Calculated properties

Crystal; Symmetry; Case; Method; Remark; Specific surface energy [J/m²]; measured
NiPtCoFe(1 0 0) surface; I-4m2; film thickness 3.7 Å; DFT-PBEsol; -; 2.61; -
SnTi2(0 0 1) surface; Cmcm; film thickness 6.6 Å; BEEF-vdW; doubtful: it includes the strain energy of another functional's geometry; 1.64; -
ZnAg4Ca5(1 1 0) surface; P4/mmm; film thickness 10.3 Å; r2SCAN+D4; -; 0.72; -
Al4Pt2RhRu(1 1 0) surface; P4mm; film thickness 10.9 Å; DFT-HSE06; doubtful: it includes the strain energy of another functional's geometry; 1.68; -
CrMoV2(1 1 0) surface; P4/mmm; film thickness 6.3 Å; r2SCAN+rVV10; -; 3.35; -
Cs5CuAs2; R-3m; (10-10) surface, 5.3 Å film; DFT-PBEsol; -; 0.21; -
ordered InAs0.25Sb0.75(0 1 0) surface; C2/m; film thickness 6.2 Å; DFT-HSE06; doubtful: it includes the strain energy of another functional's geometry; 0.50; -
CdO(0001) surface; P63/m; film thickness 7.4 Å; DFT (LDA); doubtful: it includes the strain energy of another functional's geometry; 0.74; CdO (Fm-3m): mean surface energy 0.5 J/m² (rough surface enthalpy from heat of dissolution of powder, heat of solution calorimetry)
W3Ta2(1 0 1) surface; P4/mmm; film thickness 12.5 Å; PET-OMAD-S (machine-learned potential); -; 3.67; -
Ga5Mn2(1 0 0) surface; P4/mbm; film thickness 8.7 Å; BEEF-vdW; doubtful: it includes the strain energy of another functional's geometry; 1.05; -
Al5Ni3Pt2(1 0 1) surface; P4/mmm; film thickness 11.6 Å; DFT-HSE06; doubtful: it includes the strain energy of another functional's geometry; 2.15; -
HfScN2(1 1 0) surface; P4/mmm; film thickness 4.5 Å; DFT-r2SCAN; -; 1.66; -
antipolar orthorhombic ZrO2(0 1 0) surface; -; film thickness 10.0 Å; HISS; doubtful: it includes the strain energy of another functional's geometry; 1.96; ZrO2 (phase not stated): mean surface energy 0.6 J/m²
Al3CuNi(11-20) surface; R3m; film thickness 5.5 Å; EAM (force field); -; 1.34; -
W3MoCr2; P4/mmm; (101) surface, 5.8 Å film; r2SCAN+rVV10; -; 3.81; -
Al5Ni2Pt2Ru(1 1 0) surface; P4mm; film thickness 8.5 Å; PET-OMat-S (machine-learned potential); -; 1.38; -
ZnRhSc2(1 1 0) surface; Fm-3m; film thickness 6.9 Å; DFT-PBEsol; -; 1.45; -
Mo2TaTi2(0001) surface; R-3m; film thickness 9.2 Å; LDA (VWN); doubtful: it includes the strain energy of another functional's geometry; 2.56; -
In2Te3(10-11) surface; R-3c; film thickness 6.1 Å; DFT-PBEsol; -; 0.16; -
Sr2Au2Sb; Immm; (100) surface, 11.4 Å film; mBEEF; doubtful: it includes the strain energy of another functional's geometry; 0.61; -
Sc3O(11-20) surface; P6322; film thickness 13.9 Å; DFT-PBEsol; -; 1.61; -
SnNiY(10-10) surface; P-62m; film thickness 18.7 Å; DFT-PBEsol; -; 1.55; -
TaYN2(10-10) surface; R-3m; film thickness 4.6 Å; N12; doubtful: it includes the strain energy of another functional's geometry; 2.24; -
PbClI(1 0 0) surface; P4/nmm; film thickness 14.2 Å; HISS+SOC; doubtful: it includes the strain energy of another functional's geometry; -0.03; -
BiZr(0 0 1) surface; P4/nmm; film thickness 12.6 Å; PET-OMAD-S (machine-learned potential); -; 0.29; -
GaIr2Ta(1 0 0) surface; I4/mmm; film thickness 6.0 Å; DFT (LDA); doubtful: it includes the strain energy of another functional's geometry; 3.02; -
NiPt2(0 0 1) surface; I4/mmm; film thickness 5.5 Å; PET-OMat-S (machine-learned potential); -; 1.82; -
Nb5CrMn4; P4/mmm; (101) surface, 11.9 Å film; DFT-r2SCAN; -; 2.36; -
In3Al2AsSb4; C2; (100) surface, 9.9 Å film; DFT-PBEsol; -; 0.62; -
LaRuGe; P4/nmm; (100) surface, 4.3 Å film; DFT (LDA); doubtful: it includes the strain energy of another functional's geometry; 1.35; -
AuSn3Sb; P21/c; (010) surface, 8.9 Å film; DFT-PBEsol; -; 0.45; -
ZrCu2S3(0 0 1) surface; C2/m; film thickness 6.4 Å; DFT-r2SCAN; -; 0.44; -